Calculated properties

| Compound | Space group | System | Functional | Remark | Result |
|---|---|---|---|---|---|
| bare W(110) surface | - | Zr atom (bonded to 4 Cl, and to 4 W of the surface) of intact adsorbed ZrCl4, coverage 0.88 × 10¹⁴ cm⁻² | RPBE ΔSCF on r²SCAN+rVV10 geometries | its lab check passed, but had no case like this; partly dissociated, with a bond stretched by over 18%; its calibration, in a metal, may not carry over; less sure for a transition metal in a compound | Zr 3d5/2 BE (vs. EF, one-point calibration to experiment) 179.60 eV |
| gas-phase reaction of RhH(PF3)3 with CH4 giving the oxidative-addition product RhH2(CH3)(PF3)3 | - | - | ωB97M-V//ωB97X-D3(BJ) | - | κ_Eckart (highest TS, 100 °C) 1.7; κ_Eckart (highest TS, 200 °C) 1.4; κ_Eckart (highest TS, 300 °C) 1.2; κ_Eckart (highest TS, 400 °C) 1.2 |
| AB-type thermal ALD process for NiSi on Ni/Si-terminated NiSi(111) (A = Ni(EtCp)2, B = Si3H8) | - | doses: 10 Pa for 2 s then 100 Pa for 10 s, with 5 s purges | a mean-field microkinetic model on rev-vdW-DF2 (worse than guessing on published processes) | this model missed its lab check; growth from the precursor alone may be false; the model has no sink for the precursor's carbon, so any that stays limits growth; unlimited, CVD-like growth from an endless supply of gas, off the film's composition, with solid C favoured | net areal density of Ni atoms added per cycle at 400 °C 9.6 atoms/nm²; net areal density of Si atoms added per cycle at 400 °C 19 atoms/nm² |
| gas-phase ligand exchange MoCp2Cl2 + SiH3N(CH3)2 → Mo(N(CH3)2)Cp2Cl + SiH3Cl | - | - | PW6B95-D3(BJ)//ωB97X-D3(BJ) | not checked against measurements; part of the path wasn't followed, so the barrier may be higher | enthalpy change at 298 K from the separated reactants to the singlet activated complex of step 2 of 2 89.9 kJ/mol |
| α-aluminium oxide | - | interstitial silver atom (Ag_i), charge +2, spin 1/2, about Ci symmetry, nucleus: Al with 6 O at 1.79 to 2.10 Å, 2.3 Å from the atom with the most spin, mean of 2 alike | r²SCAN on HSE06 geometries | the isotropic part lacks core polarization | ²⁷Al Fermi contact coupling A_iso -8.83 MHz; ²⁷Al anisotropic hyperfine constant b (A∥ = a + 2b) -0.33 MHz |
| (V_O + 2H) defect near the interface of orthorhombic Hf0.5Zr0.5O2(100) on an amorphous Al2O3 layer | - | at a depth of 0.7 Å in amorphous Al2O3 from interface 1 | r2SCAN meta-GGA | one site in one model; not checked against measurements | binding energy of 2 H relative to free atoms (positive = bound), in charge state +1 before and after 4.13 eV; binding energy of 2 H relative to free atoms (positive = bound), in charge state 0 before and after 6.28 eV; binding energy (positive if bound) relative to 2 free H atoms (Fermi level at the CBM of orthorhombic Hf0.5Zr0.5O2) 6.28 eV |
| wurtzite ZnO co-doped with Li (25% of cation sites) and Ga (25% of cation sites) | - | zero stress, single Zn24Li12Ga12O48 SQS, lowest-energy unconstrained switching path found, 48 f.u. reversed | DFT-LDA | not checked against measurements | polarization reversal barrier 46.8 meV per formula unit |
| non-crystalline In–Ga–Zn oxide with [In]:[Ga]:[Zn] = 3:1:1 | - | Ga atom (bonded to 4 O at 1.85 to 1.91 Å), defect-free, melt-quenched sample 8 | HSE06 on r²SCAN geometries | such values missed their lab check; a learned potential made the glass; the sign means little, as η is near 1 | C_Q(⁷¹Ga) -15.2 MHz |
| wurtzite gallium(III) nitride | - | pair made of an iron-on-gallium substitution and an indium-on-gallium substitution (Fe_Ga–In_Ga), charge 0, spin 5/2, about Cs symmetry, nucleus: Ga with 4 N at 1.94 to 1.95 Å, 3.15 Å from the atom with the most spin, mean of 2 alike | HSE06 hybrid DFT | the isotropic part lacks core polarization | smallest-magnitude principal value of the ⁶⁹Ga hyperfine tensor 5.02 MHz; middle principal value of A(⁶⁹Ga) by magnitude 5.78 MHz; principal value of A(⁶⁹Ga) with the greatest magnitude 8.26 MHz |
| F/InP(110) with 2.7 F atoms nm⁻² adsorbed on the originally clean surface | - | 1.47 nm² surface cell | HSE06//r²SCAN+rVV10 | a rebuilt layer, which a real surface needn't reach; r2SCAN+rVV10 missed its lab check on level shifts | highest occupied state of the slab's upper half relative to the vacuum level -6.61 eV; local LUMO energy in the slab's upper half (vacuum level as zero) -4.85 eV |
| C | Fd-3m | S on C's site, net spin 0 μB at charge +2 and 1 μB at charge +1 | HSE06 hybrid DFT | such values missed their lab check | free-to-bound emission linewidth at 0 K (electron capture in charge state +2) 0.34 eV; emission bandwidth at 0 K for hole capture by a center of charge +1 0.46 eV |
| rs-MgO (16-f.u. supercell, 4 Mg replaced with Cd) | - | stress-free P1 structure, one SQS configuration | r²SCAN+rVV10 | not checked against measurements | VBM O fraction 0.73; VBM Cd fraction 0.26; normalized projection of the CBM onto O atoms 0.47; normalized projection of the CBM onto Cd atoms 0.36; normalized projection of the CBM onto Mg atoms 0.18 |